Relaxed structures from a DFT study of the reaction Al-O + H2 → Al-H + H-O of one molecule with one Al-O bond in amorphous Zr2Al2O7

They can include metastable forms, forms that only their symmetry keeps from distorting, and reference structures, such as a clean host or a free molecule. Many lattices were held, and may come from another functional. Learned potentials proposed many of the starting structures, and made any amorphous part.

A cell of the film with the gas or its products, at a minimum along the reaction's path (20 Al, 2 H, 70 O and 20 Zr atoms), relaxed in r2SCAN+rVV10:
112
Lattice="10.9056 -0.0565 -0.1702 -0.058 10.5838 0.0321 -0.1712 0.032 10.5591" pbc="T T T"
O 9.106 2.897 -0.051
O 3.342 5.014 0.111
Zr 4.074 6.97 0.217
Al 2.311 9.431 0.193
O 6.042 6.247 0.256
O 5.986 3.621 0.434
Zr 9.991 5.401 0.362
O 0.621 4.022 0.695
H 7.783 4.827 0.715
O 4.078 9.028 0.733
O 8.833 7.081 1.042
O 9.199 0.039 1.078
Zr 6.952 10.136 1.232
H 8.069 4.648 1.404
O 2.333 6.91 1.383
Zr 4.906 2.093 1.486
Zr 10.499 2.453 1.462
O 7.345 1.807 1.696
Al 6.068 5.033 1.654
Zr 2.127 4.907 1.839
O 3.228 0.947 1.854
O 6.522 8.274 1.952
O 2.049 9.403 2.035
O 5.462 0.195 2.323
O 4.653 5.924 2.299
O 3.417 3.377 2.363
O 9.241 3.8 2.391
O 0.398 0.818 2.485
O 0.171 5.939 2.458
Al 3.832 9.812 2.474
Zr 1.172 7.843 2.807
Zr 8.406 7.763 2.876
O 10.301 8.759 2.888
Al 9.733 10.475 2.865
O 5.854 3.551 2.972
O 7.088 5.954 2.977
O 0.86 3.341 3.164
O 8.027 9.87 3.18
Al 5.542 7.19 3.323
Zr 2.102 1.514 3.448
Zr 7.63 2.576 3.587
O 4.189 8.361 3.594
O 2.627 5.555 3.838
O 9.436 1.448 3.857
Zr 10.353 4.611 3.973
Zr 4.236 4.256 4.204
O 3.314 0.007 4.265
O 9.319 6.58 4.288
O 6.909 7.88 4.506
O 6.681 1.191 4.71
O 3.277 2.551 4.768
O 8.404 4.104 4.76
O 1.621 8.012 4.772
O 5.37 5.883 4.961
Zr 7.495 5.913 5.248
Al 3.501 9.011 5.221
Zr 7.119 9.814 5.188
O 0.961 0.851 5.28
Al 10.378 1.691 5.383
O 0.589 5.832 5.447
Al 2.335 6.409 5.378
O 9.267 9.273 5.566
Zr 4.685 1.311 5.667
O 5.445 3.305 5.744
O 5.138 9.809 5.722
O 0.009 3.428 5.786
Zr 10.492 7.606 5.967
O 3.619 7.444 6.246
O 2.92 5.012 6.402
O 9.257 1.207 6.649
O 9.004 6.413 6.723
Al 1.747 0.487 6.839
O 2.385 9.45 6.819
O 7.046 4.77 7.029
Zr 4.915 5.818 7.123
O 3.276 1.293 7.225
Zr 0.959 4.655 7.25
O 7.428 9.724 7.223
O 6.347 7.215 7.306
Al 9.18 10.029 7.319
Al 6.209 3.174 7.437
O 5.697 1.442 7.495
O 0.912 6.749 7.624
O 10.435 8.773 7.723
O 0.673 1.419 7.929
Al 8.522 5.226 7.933
Al 3.254 8.25 7.905
O 9.979 4.181 8.073
Al 6.36 8.733 8.171
O 4.882 4.087 8.3
O 4.684 9.311 8.398
Zr 9.573 2.156 8.546
O 7.521 2.788 8.625
O 1.937 3.573 8.705
O 4.05 6.733 8.687
Zr 4.448 0.659 8.888
O 9.197 0.168 8.958
Al 0.527 7.904 9.099
Al 1.711 1.829 9.382
Al 3.561 3.923 9.42
O 2.283 8.186 9.43
O 8.225 5.857 9.503
O 2.476 0.21 9.561
O 6.989 8.736 9.846
O 3.577 2.3 10.119
O 0.003 6.545 10.054
O 5.973 1.019 10.31
O 0.176 1.56 10.383
Al 7.146 2.554 10.439
Al 7.336 7.118 10.411
Al 10.145 10.453 10.377
O 0.324 9.188 10.483

A cell of the film after the reaction (20 Al, 2 H, 70 O and 20 Zr atoms), relaxed in r2SCAN+rVV10:
112
Lattice="10.9056 -0.0565 -0.1702 -0.058 10.5838 0.0321 -0.1712 0.032 10.5591" pbc="T T T"
O 9.136 3.003 -0.066
O 5.803 6.457 -0.07
Zr 3.868 7.114 -0.039
Al 7.413 7.143 0.14
O 5.896 3.439 0.223
O 3.731 4.941 0.236
Al 2.281 9.532 0.172
Zr 9.86 5.361 0.449
O 4.072 9.057 0.643
O 0.635 4.045 0.708
Al 5.61 5.014 0.951
O 9.24 0.063 1.072
O 8.883 7.059 1.193
Zr 7.035 10.113 1.162
H 7.275 5.018 1.299
O 2.34 6.82 1.285
Zr 4.943 1.968 1.455
Zr 10.507 2.484 1.466
O 7.405 1.797 1.615
O 3.265 0.863 1.773
O 6.678 8.126 1.841
Zr 2.134 4.845 1.852
O 2.093 9.348 1.993
O 5.533 0.09 2.282
O 3.369 3.275 2.3
O 9.264 3.892 2.348
O 0.454 0.836 2.434
H 7.323 5.433 2.433
O 4.899 5.724 2.411
Al 3.876 9.761 2.426
O 0.203 5.93 2.511
Zr 1.166 7.822 2.743
O 10.371 8.823 2.923
Al 9.779 10.522 2.851
O 5.751 3.169 3.025
Zr 8.508 7.841 3.007
O 0.865 3.349 3.178
O 8.059 9.901 3.177
O 7.285 6.046 3.256
Al 5.633 7.115 3.334
Zr 2.164 1.535 3.394
Zr 7.651 2.621 3.529
O 4.28 8.312 3.518
O 9.484 1.503 3.801
O 2.695 5.516 3.77
Zr 10.36 4.64 3.991
Zr 4.358 4.237 4.125
O 3.288 10.57 4.213
O 9.415 6.646 4.423
O 6.926 7.934 4.539
O 6.771 1.221 4.74
O 3.318 2.561 4.734
O 8.404 4.141 4.749
O 1.704 7.991 4.663
O 5.426 5.873 4.987
Al 3.535 8.995 5.128
O 0.989 0.893 5.238
Zr 7.138 9.859 5.222
Al 2.384 6.376 5.289
Al 10.403 1.722 5.356
Zr 7.564 5.982 5.403
O 0.645 5.857 5.468
Zr 4.724 1.338 5.624
O 9.286 9.277 5.582
O 5.142 9.833 5.69
O 5.481 3.338 5.758
O 0 3.464 5.801
Zr 10.557 7.64 6.013
O 3.63 7.449 6.156
O 2.923 5.002 6.363
O 9.293 1.2 6.625
O 2.317 9.438 6.745
Al 1.753 0.513 6.802
O 9.03 6.506 6.854
O 7.131 4.758 7.091
Zr 4.883 5.771 7.074
O 3.31 1.255 7.165
Zr 0.984 4.688 7.262
O 6.309 7.169 7.336
O 7.426 9.682 7.26
Al 9.175 10.04 7.338
Al 6.261 3.164 7.435
O 5.703 1.436 7.482
O 0.9 6.765 7.684
Al 3.156 8.224 7.79
O 10.436 8.809 7.768
O 0.719 1.532 7.879
O 9.98 4.242 8.101
Al 8.53 5.322 8.071
Al 6.383 8.669 8.234
O 4.915 4.079 8.268
O 4.656 9.195 8.401
Zr 9.612 2.209 8.506
O 3.747 6.619 8.526
O 7.556 2.714 8.614
Zr 4.453 0.597 8.84
O 1.974 3.676 8.769
O 9.21 0.222 8.954
Al 0.446 7.892 9.165
Al 1.743 1.877 9.358
Al 3.637 3.885 9.42
O 2.221 8.255 9.391
O 2.433 0.21 9.457
O 8.116 5.881 9.655
O 7.061 8.764 9.9
O 3.55 2.235 10.041
O -0.113 6.544 10.115
O 5.985 0.917 10.279
O 0.196 1.603 10.355
Al 7.205 2.525 10.414
Al 10.165 10.504 10.358
O 0.307 9.211 10.524

A cell of the film with the gas or its products, at a minimum along the reaction's path (20 Al, 2 H, 70 O and 20 Zr atoms), relaxed in r2SCAN+rVV10:
112
Lattice="10.7148 -0.112 -0.1172 -0.1106 10.9551 0.1812 -0.1167 0.1838 10.5795" pbc="T T T"
O 9.45 2.412 0.045
O 4.949 0.792 0.146
O 8.85 7.258 0.177
O 7.809 10.586 0.196
Zr 9.888 0.257 0.416
O 6.91 5.346 0.544
O 1.378 7.531 0.538
O 9.523 5.045 0.865
Zr 3.044 0.28 0.988
O 3.618 9.006 1.008
O 0.853 3.245 1.339
Al 5.328 5.022 1.343
O 2.791 5.178 1.274
Al 8.193 6.171 1.495
O 7.573 2.981 1.567
O 0.95 10.887 1.583
O 4.795 6.637 1.664
Zr 5.533 8.492 1.828
O 9.585 9.352 1.932
Zr 9.624 3.318 2.108
Zr 2.778 7.091 2.135
O 9.791 1.181 2.256
O 3.216 2.244 2.335
O 7.41 7.526 2.452
Zr 2.144 3.918 2.791
Al 0.489 9.684 2.765
O 5.279 4.205 2.877
O 8.18 5.044 3.035
O 6.447 9.868 2.953
O 3.155 10.811 3.219
O 1.737 8.587 3.28
Zr 6.783 3.15 3.44
O 5.658 1.436 3.515
O 0.19 4.4 3.523
Zr 8.366 9.043 3.524
O 4.274 8.102 3.577
Al 3.866 1.389 3.728
O 2.428 5.851 3.746
Al 9.575 0.915 3.986
O 8.976 2.655 4.057
O 10.49 10.188 4.168
O 8.146 -0.007 4.295
Al 3.091 9.365 4.277
Al 6.204 10.902 4.415
Al 8.223 5.957 4.507
O 9.211 7.442 4.565
O 1.873 2.91 4.701
O 6.557 6.118 5.121
O 4.665 10.02 5.057
O 7.174 8.804 5.319
Zr -0.02 3.598 5.361
Zr 5.378 7.831 5.441
O 10.547 1.174 5.517
O 3.784 1.501 5.494
O 6.83 3.385 5.545
Al 2.334 6.059 5.524
O 9.31 5.265 5.753
O 3.827 4.841 5.876
O 3.41 7.549 5.941
O 2.117 9.842 5.865
Al 0.428 10.509 5.939
O 6.412 0.596 5.986
O 1.047 7.321 6.066
Al 10.044 7.261 6.185
O 1.322 4.754 6.3
Zr 2.858 3.116 6.611
Zr 5.712 4.818 6.591
O 9.847 9.133 6.668
O 9.278 3.01 7.039
Al 2.22 8.365 7.03
Zr 7.539 9.903 7.014
Zr 4.376 10.939 6.995
O 5.539 9.134 7.083
Zr 7.179 2.165 7.224
Al 10.252 1.451 7.397
O 8.645 0.627 7.499
O 5.164 2.959 7.453
Al 9.041 4.869 7.492
O 5.491 6.628 7.454
O 1.097 2.545 7.699
O 0.642 10.957 7.722
H 2.104 6.158 7.781
H 2.828 6.35 7.795
O 9.637 6.63 7.842
O 3.336 1.288 7.976
O 7.336 4.483 8.012
O 6.031 0.235 8.314
O 3.457 9.146 8.257
Al -0.131 9.532 8.438
O 7.512 8.631 8.496
O 3.157 4.111 8.562
O 1.122 8.303 8.591
Al 1.775 0.947 8.806
Zr 5.237 8.059 8.803
O 9.627 4.549 9.134
O 0.021 1.324 9.416
Zr 4.356 2.668 9.404
O 6.739 2.368 9.46
O 3.585 7.082 9.721
O 1.238 5.308 9.757
O 9.699 9.633 9.755
Zr 0.505 3.374 9.933
Zr 10.441 6.579 9.86
Al 6.407 0.659 9.986
Al 3.041 5.355 9.989
Al 2.431 8.698 9.969
O 2.068 10.487 9.995
O 2.388 2.093 10.189
Zr 7.83 4.002 10.171
Al 8.033 8.983 10.174
O 4.572 4.354 10.522
O 6.182 8.691 10.539

A cell of the film after the reaction (20 Al, 2 H, 70 O and 20 Zr atoms), relaxed in r2SCAN+rVV10:
112
Lattice="10.7148 -0.112 -0.1172 -0.1106 10.9551 0.1812 -0.1167 0.1838 10.5795" pbc="T T T"
O 9.456 2.418 0.064
O 4.957 0.804 0.161
O 8.864 7.251 0.154
O 7.805 10.575 0.202
Zr 9.892 0.245 0.44
O 6.923 5.34 0.537
O 1.393 7.526 0.556
O 9.539 5.04 0.871
Zr 3.057 0.246 1.007
O 3.635 9.02 0.992
Al 5.333 5.029 1.322
O 2.774 5.178 1.287
O 0.861 3.262 1.376
Al 8.212 6.167 1.481
O 7.579 2.977 1.575
O 4.812 6.642 1.626
O 0.962 10.895 1.597
Zr 5.56 8.504 1.811
O 9.632 9.35 1.962
Zr 9.626 3.323 2.117
Zr 2.81 7.086 2.163
O 9.795 1.179 2.271
O 3.174 2.241 2.449
O 7.44 7.525 2.435
Zr 2.154 3.952 2.843
Al 0.54 9.691 2.796
O 5.267 4.206 2.854
O 6.503 9.873 2.94
O 8.185 5.032 3.029
O 3.167 10.747 3.226
O 1.766 8.565 3.295
Zr 6.769 3.167 3.433
O 5.685 1.428 3.502
O 4.359 8.117 3.501
Zr 8.388 9.03 3.519
O 0.173 4.409 3.553
Al 3.905 1.31 3.738
O 2.453 5.862 3.81
Al 9.613 0.888 3.999
O 8.998 2.638 4.082
O 10.553 10.207 4.197
Al 3.121 9.276 4.361
Al 6.247 10.905 4.41
Al 8.244 5.934 4.509
O 8.072 10.935 4.499
O 9.207 7.424 4.586
O 1.821 3.066 4.843
O 4.712 10.052 5.027
O 6.573 6.098 5.094
Zr 10.596 3.458 5.245
O 7.207 8.81 5.323
Zr 5.433 7.841 5.413
O 10.563 1.192 5.539
O 3.763 1.509 5.485
O 6.821 3.374 5.54
Al 2.427 6.164 5.624
O 9.286 5.168 5.735
O 3.409 7.791 5.676
O 3.825 4.845 5.876
O 6.415 0.605 5.987
O 1.034 7.398 5.984
O 2.182 9.909 5.952
Al 0.498 10.531 5.973
Al 10.063 7.37 6.185
O 1.309 4.845 6.469
Zr 2.89 3.093 6.645
Zr 5.711 4.824 6.574
O 9.86 9.177 6.689
Zr 7.541 9.923 7.019
Zr 4.333 10.898 6.974
O 9.259 3.002 7.068
Al 2.278 8.205 7.107
O 5.54 9.147 7.074
Zr 7.153 2.149 7.229
Al 10.252 1.46 7.433
H 1.208 5.227 7.363
O 5.459 6.668 7.356
O 8.645 0.632 7.529
O 5.155 2.97 7.456
Al 9.01 4.881 7.493
H 2.68 6.582 7.46
O 1.091 2.579 7.732
O 9.663 6.619 7.786
O 0.64 10.996 7.756
O 3.334 1.294 7.982
O 7.312 4.517 8.02
O 6.02 0.249 8.311
O 3.472 9.141 8.286
O 3.156 4.12 8.548
O 7.531 8.619 8.47
Al -0.111 9.563 8.46
O 1.095 8.296 8.636
Al 1.782 0.962 8.836
Zr 5.225 8.042 8.784
O 9.627 4.561 9.129
Zr 4.36 2.671 9.417
O 0.032 1.337 9.455
O 6.74 2.373 9.465
O 1.241 5.319 9.701
O 3.593 7.09 9.737
Zr 10.479 6.624 9.843
O 9.699 9.641 9.77
Al 3.039 5.381 9.949
Al 6.409 0.659 9.985
Zr 0.504 3.38 9.978
Al 2.449 8.696 9.986
O 2.065 10.488 10.005
O 2.403 2.102 10.215
Zr 7.842 4.004 10.168
Al 8.03 8.975 10.151
O 4.56 4.369 10.508
O 6.188 8.671 10.502

A cell of the film after the reaction (20 Al, 2 H, 70 O and 20 Zr atoms), relaxed in r2SCAN+rVV10:
112
Lattice="10.9056 -0.0565 -0.1702 -0.058 10.5838 0.0321 -0.1712 0.032 10.5591" pbc="T T T"
Al 7.417 2.459 -0.098
O 9.163 2.908 -0.043
O 3.305 5.007 0.073
O 6.037 6.261 0.227
Zr 4.088 6.937 0.25
Al 2.317 9.391 0.209
O 6.053 3.653 0.303
Zr 9.819 5.323 0.499
O 0.606 4.02 0.716
O 4.087 9 0.746
O 9.201 0.055 1.098
H 7.88 4.867 1.109
O 8.826 7.161 1.083
Zr 6.953 10.118 1.237
O 2.358 6.881 1.444
Zr 4.876 2.079 1.462
Zr 10.557 2.437 1.476
O 7.33 1.83 1.656
Al 6.341 5.129 1.69
Zr 2.096 4.883 1.835
O 3.242 0.954 1.88
O 6.518 8.286 1.992
O 2.075 9.395 2.059
O 5.463 0.202 2.317
O 3.484 3.421 2.283
O 4.784 5.917 2.311
O 9.307 3.744 2.429
O 0.417 0.799 2.505
O 0.164 5.922 2.526
Al 3.848 9.795 2.481
Zr 1.16 7.842 2.821
O 5.937 3.586 2.883
Zr 8.426 7.798 2.931
O 10.317 8.787 2.924
Al 9.737 10.487 2.88
O 7.147 6.048 3.118
O 0.922 3.326 3.179
O 8.028 9.9 3.197
Al 5.576 7.223 3.365
Zr 2.1 1.489 3.492
Zr 7.684 2.627 3.555
O 4.209 8.371 3.625
O 9.439 1.432 3.883
O 2.69 5.521 3.859
Zr 10.349 4.624 4.003
Zr 4.335 4.297 4.113
O 3.319 0.008 4.309
O 9.362 6.621 4.349
O 6.925 7.96 4.574
O 6.681 1.267 4.701
O 3.348 2.583 4.684
O 8.391 4.146 4.767
O 1.623 7.976 4.779
O 5.379 5.915 4.983
Zr 7.155 9.89 5.222
O 0.968 0.851 5.289
Zr 7.512 5.992 5.317
Al 3.547 9.014 5.252
Al 10.373 1.675 5.406
Al 2.369 6.379 5.387
O 0.623 5.817 5.48
O 9.31 9.287 5.609
Zr 4.696 1.35 5.654
O 5.169 9.852 5.734
O 0 3.412 5.791
O 5.411 3.377 5.799
Zr 10.532 7.618 6.011
O 3.63 7.436 6.263
O 2.905 5.029 6.514
O 9.243 1.193 6.669
Al 1.757 0.454 6.833
O 9.032 6.424 6.761
O 2.383 9.419 6.832
O 7.064 4.77 7.073
Zr 4.916 5.8 7.131
O 3.274 1.287 7.214
Zr 0.923 4.664 7.259
O 6.355 7.203 7.277
O 7.438 9.713 7.252
Al 9.193 10.005 7.366
O 5.702 1.462 7.488
Al 6.235 3.178 7.455
O 0.868 6.71 7.7
O 10.422 8.735 7.797
O 0.659 1.316 7.937
Al 3.238 8.223 7.938
O 9.96 4.143 8.05
Al 8.548 5.238 7.964
Al 6.361 8.707 8.177
O 4.916 4.092 8.426
O 4.682 9.3 8.391
Zr 9.595 2.142 8.551
O 7.533 2.755 8.655
O 1.853 3.487 8.693
O 4.081 6.737 8.7
Zr 4.468 0.646 8.873
O 9.189 0.161 8.994
Al 0.47 7.814 9.199
Al 1.695 1.751 9.376
Al 3.429 3.908 9.365
O 8.211 5.874 9.508
O 2.256 8.132 9.462
O 2.51 0.174 9.584
O 6.979 8.732 9.859
H 5.647 4.146 10.017
O 3.587 2.303 10.106
O -0.118 6.486 10.162
O 5.975 1.005 10.302
O 0.195 1.52 10.395
Al 7.354 7.116 10.43
Al 10.146 10.425 10.402
O 0.324 9.157 10.545

A cell of the film after the reaction (20 Al, 2 H, 70 O and 20 Zr atoms), relaxed in r2SCAN+rVV10:
112
Lattice="10.9056 -0.0565 -0.1702 -0.058 10.5838 0.0321 -0.1712 0.032 10.5591" pbc="T T T"
O 9.111 2.962 -0.073
Al 2.284 9.429 0.143
O 3.394 5.017 0.164
Zr 4.096 6.979 0.244
O 6.054 6.249 0.278
O 6.09 3.661 0.487
Zr 9.876 5.236 0.464
O 4.065 9.072 0.7
O 0.615 3.903 0.752
O 9.178 -0.016 1.053
O 8.813 6.991 1.062
Zr 6.93 10.125 1.232
O 2.371 6.911 1.414
Zr 4.884 2.091 1.481
Zr 10.428 2.404 1.509
O 7.405 1.78 1.689
Al 6.084 5.037 1.679
O 3.211 0.942 1.823
Zr 2.09 4.901 1.814
O 6.511 8.273 1.968
O 1.993 9.384 1.958
O 5.449 0.211 2.32
O 9.231 3.953 2.267
O 4.665 5.912 2.326
O 3.366 3.359 2.372
O 0.393 0.768 2.467
O 0.195 5.931 2.495
Al 3.798 9.822 2.454
Zr 1.196 7.822 2.834
Al 9.731 10.437 2.839
Zr 8.408 7.736 2.882
O 10.297 8.727 2.865
O 5.804 3.5 2.983
O 7.114 5.905 2.954
O 0.791 3.293 3.196
O 8.035 9.853 3.207
Al 5.524 7.188 3.326
Zr 2.079 1.514 3.434
Zr 7.571 2.529 3.589
O 4.176 8.362 3.563
O 9.445 1.49 3.767
O 2.585 5.535 3.838
Zr 10.348 4.645 3.947
Zr 4.191 4.239 4.215
O 3.231 10.577 4.249
O 9.307 6.584 4.319
O 6.886 7.83 4.493
O 6.653 1.16 4.718
O 8.401 4.06 4.708
O 3.227 2.54 4.778
O 1.708 8.034 4.769
O 5.365 5.848 4.962
Zr 7.483 5.843 5.212
Al 3.452 8.987 5.209
Zr 7.04 9.767 5.187
O 0.941 0.866 5.269
Al 10.379 1.742 5.316
Al 2.322 6.397 5.389
O 0.561 5.88 5.491
Zr 4.594 1.284 5.694
O 5.406 3.254 5.742
O 0.009 3.463 5.732
O 9.176 9.142 5.664
O 5.099 9.782 5.704
Zr 10.412 7.538 6.155
O 3.633 7.392 6.257
O 2.909 4.969 6.38
O 9.231 1.295 6.574
O 8.941 6.296 6.717
O 2.544 9.471 6.799
Al 1.608 0.399 6.882
O 6.998 4.742 7.006
Zr 4.931 5.827 7.134
O 3.186 1.286 7.243
Zr 0.982 4.543 7.226
O 7.38 9.808 7.22
Al 9.145 10.161 7.206
Al 6.173 3.144 7.429
O 6.353 7.229 7.361
O 0.111 9.793 7.415
O 5.633 1.426 7.512
O 0.917 6.694 7.697
O 0.656 1.722 7.904
Al 3.287 8.239 7.907
O 9.969 4.164 8.036
Al 8.466 5.134 7.954
H 9.933 7.938 8.162
Al 6.388 8.762 8.203
O 4.888 4.086 8.311
H 0.305 9.721 8.372
Zr 9.6 2.182 8.531
O 4.704 9.303 8.456
O 7.509 2.795 8.607
O 4.055 6.713 8.711
O 1.965 3.669 8.783
O 9.225 0.142 8.881
Zr 4.39 0.655 8.888
Al 0.539 7.593 9.251
Al 1.683 1.913 9.404
Al 3.589 3.957 9.447
O 2.275 8.146 9.434
O 2.37 0.235 9.511
O 8.218 5.757 9.544
O 7.036 8.719 9.868
O 3.574 2.313 10.129
O 5.949 1.044 10.319
O 0.118 6.297 10.273
O 0.273 9.148 10.299
Al 10.105 10.423 10.345
O 0.128 1.522 10.385
Al 7.162 2.572 10.434
Al 7.356 7.075 10.396

A cell of the film with the gas or its products, at a minimum along the reaction's path (20 Al, 2 H, 70 O and 20 Zr atoms), relaxed in r2SCAN+rVV10:
112
Lattice="10.6867 0.0143 -0.0203 0.0135 10.9245 -0.0034 -0.0197 -0.003 10.4677" pbc="T T T"
Al 3.9 2.655 0.021
O 8.622 0.411 0.107
O 5.664 2.618 0.142
Zr 2.717 7.717 0.314
O 5.862 10.407 0.28
O 7.724 4.297 0.352
O 0.429 0.989 0.596
O 1.883 5.592 0.824
O 9.574 6.173 0.79
Al 9.453 4.316 1.049
O 2.839 2.98 1.417
O 4.97 4.601 1.531
O 1.984 10.149 1.489
Zr 5.353 6.529 1.694
O 7.648 9.665 1.752
Zr 6.742 3.144 1.89
Zr 8.784 7.861 1.938
O 4.15 8.227 1.923
O 8.888 2.795 2.044
O 1.573 7.601 2.039
O 10.046 9.541 2.048
Al 6.162 10.605 2.048
Zr 9.071 0.524 2.087
Zr 1.979 1.275 2.151
O 7.027 1.168 2.256
O 7.208 6.494 2.331
O 10.531 4.501 2.496
Al 0.882 5.962 2.462
Al 0.95 9.14 2.499
O 3.844 0.415 2.873
O 0.116 1.452 3.146
Zr 3.631 4.133 3.082
O 5.237 2.696 3.263
O 10.277 7.093 3.355
O 4.482 6.068 3.504
Zr 3.746 9.386 3.532
Al 10.167 3.116 3.553
O 5.816 9.836 3.596
O 7.149 4.37 3.705
O 1.978 5.231 3.772
O 2.541 2.443 3.867
O 7.957 7.983 3.992
O 1.624 9.618 4.027
H 2.297 7.128 4.112
O 8.596 10.699 4.118
Al 7.345 6.137 4.158
Zr 4.128 1.513 4.738
H 2.163 7.607 4.659
Al 7.262 9.566 4.726
O 8.972 2.501 4.846
Al 6.28 3.315 4.868
O 4.556 3.775 5.21
O 0.283 3.855 5.211
Al 4.448 6.628 5.17
O 4.181 8.347 5.203
Al 9.429 0.818 5.256
Zr 9.721 7.657 5.256
O 3.397 10.67 5.443
O 6.118 1.595 5.464
O 6.159 6.396 5.515
Al 1.59 5.193 5.584
O 8.611 5.919 5.562
O 0.516 0.697 5.717
Al 1.543 10.102 5.745
O 0.603 6.569 6.113
O 3.298 5.768 6.158
O 8.21 8.805 6.223
O 0.036 9.19 6.246
O 6.105 9.908 6.166
O 7.088 3.948 6.33
Zr 9.158 3.997 6.327
O 3.195 2.085 6.556
O 8.607 0.411 6.736
Al 4.221 9.536 6.714
Zr 1.224 2.238 6.842
Al 6.956 5.704 6.987
Zr 3.907 3.913 7.214
O 1.787 4.217 7.242
O 2.377 9.271 7.168
Zr 6.56 0.85 7.339
Al 6.745 8.655 7.393
Al 9.254 9.782 7.508
O 10.047 2.791 7.594
O 4.996 8.167 7.673
O 5.407 2.571 7.931
Zr 1.054 7.75 7.857
O 5.42 5.278 8.027
O 7.28 7.106 8.033
O 4.823 10.838 8.016
O 9.724 8.091 8.111
O 8.269 4.896 8.169
O 7.485 9.907 8.496
Al 4.504 6.76 8.577
O 1.301 1.509 8.667
O 7.815 2.007 8.697
O 0.173 5.965 8.75
O 10.362 10.624 8.692
O 2.704 6.658 8.795
Zr 6.742 3.595 9.069
O 3.314 3.791 9.285
Zr 8.954 6.631 9.257
Zr 9.87 1.626 9.366
Zr 1.433 4.665 9.585
Al 4.472 10.666 9.717
O 1.034 8.525 9.826
O 3.325 9.388 9.799
Zr 1.508 10.582 9.837
O 10.479 3.592 10.22
O 3.336 0.969 10.334
O 4.721 6.899 10.296
Al 7.572 9.872 10.318
O 8.158 8.159 10.413

A cell of the film with the gas or its products, at a minimum along the reaction's path (20 Al, 2 H, 70 O and 20 Zr atoms), relaxed in r2SCAN+rVV10:
112
Lattice="10.6867 0.0143 -0.0203 0.0135 10.9245 -0.0034 -0.0197 -0.003 10.4677" pbc="T T T"
Al 3.94 2.635 0.02
O 8.639 0.429 0.127
O 5.702 2.599 0.147
O 7.783 4.25 0.346
O 5.872 10.396 0.307
Zr 2.698 7.727 0.396
O 0.496 0.995 0.597
O 1.963 5.636 0.828
O 9.584 6.122 0.754
Al 9.532 4.264 1.027
O 2.9 2.965 1.425
O 5.031 4.588 1.528
O 2.019 10.099 1.505
Zr 5.377 6.52 1.702
O 7.651 9.658 1.763
Zr 6.8 3.129 1.886
Zr 8.805 7.846 1.878
O 4.126 8.179 1.954
O 10.078 9.509 1.964
Zr 9.089 0.492 2.107
Zr 2.052 1.232 2.141
O 8.937 2.78 2.055
Al 6.12 10.625 2.092
O 1.505 7.59 2.189
O 7.055 1.154 2.286
O 7.229 6.543 2.35
O 0.073 4.303 2.391
Al 0.994 5.845 2.464
Al 0.956 9.189 2.617
O 4.063 0.391 2.805
O 0.169 1.387 3.137
Zr 3.696 4.111 3.083
O 5.309 2.718 3.278
O 10.15 6.599 3.317
Al 10.254 3.067 3.531
O 4.546 6.03 3.508
H 10.597 7.499 3.549
Zr 3.807 9.378 3.544
O 5.881 9.723 3.611
O 7.232 4.383 3.713
O 2.607 2.389 3.843
O 2.081 5.276 3.819
O 8.099 7.973 4.03
O 1.8 9.814 4.018
H 0.005 8.577 4.088
O 8.629 10.692 4.133
Al 7.439 6.153 4.168
Zr 4.199 1.508 4.746
Al 7.315 9.538 4.731
O 9.042 2.481 4.832
Al 6.331 3.321 4.859
O 4.601 3.76 5.214
O 0.324 3.889 5.2
Al 4.479 6.595 5.167
O 4.037 8.274 5.206
Al 9.475 0.801 5.27
O 6.179 1.587 5.465
O 6.203 6.425 5.504
Zr 9.72 7.701 5.461
O 3.52 10.682 5.473
Al 1.644 5.225 5.598
O 0.565 0.725 5.716
O 8.624 5.911 5.654
Al 1.603 10.136 5.772
O 0.732 6.66 6.091
O 3.361 5.74 6.191
O 6.116 9.868 6.168
O 7.113 3.936 6.337
Zr 9.186 3.972 6.307
O 8.224 8.846 6.273
O 0.097 9.273 6.349
O 3.223 2.094 6.544
Al 4.253 9.525 6.732
O 8.651 0.418 6.759
Zr 1.257 2.25 6.851
Al 7.003 5.704 6.976
Zr 3.948 3.906 7.218
O 2.427 9.332 7.215
O 1.814 4.231 7.266
Zr 6.59 0.842 7.351
Al 6.756 8.656 7.429
O 10.071 2.781 7.587
Al 9.288 9.803 7.556
O 5.013 8.149 7.682
O 5.438 2.554 7.934
Zr 1.127 7.78 7.882
O 5.457 5.273 8.042
O 7.307 7.102 8.041
O 9.75 8.043 8.032
O 4.869 10.818 8.044
O 8.296 4.88 8.181
O 7.509 9.911 8.522
O 1.324 1.464 8.646
Al 4.523 6.75 8.602
O 7.845 1.996 8.696
O 0.21 5.964 8.72
O 2.723 6.652 8.817
O 10.368 10.599 8.764
Zr 6.774 3.587 9.07
Zr 8.989 6.597 9.237
O 3.347 3.774 9.287
Zr 9.902 1.625 9.373
Zr 1.488 4.691 9.562
Al 4.489 10.637 9.736
O 3.337 9.36 9.82
Zr 1.527 10.566 9.849
O 1.03 8.501 9.856
O 10.541 3.584 10.164
O 3.354 0.95 10.347
O 4.726 6.91 10.32
Al 7.583 9.887 10.347
O 8.195 8.159 10.394
